Simulation summary

At the MS-B86bl level, C1 Ge4 Si1 Sn2 (space group Pm, No. 6) (remark: doubtful: it includes the strain energy of another functional's geometry) shows an energy of mixing from Ge4Si3C and Ge4Sn3C in the Pm structure of 82.50 meV/atom.